Simulation summary

r2SCAN gives Cd at the Zn position in tetragonal O4V2Zn (on 1 of 4 sublattice sites) (remark: not the ground state) an energy of substitution of 1.01 eV.